First-principles data

When YAgSe2 [#156] is calculated with r2SCAN, the total magnetic moment per atom is 0.00 μ_B/atom. We ran r2SCAN on InSn2SbO8 [#15] and found that its total magnetic moment per atom is 0.00 μ_B/atom.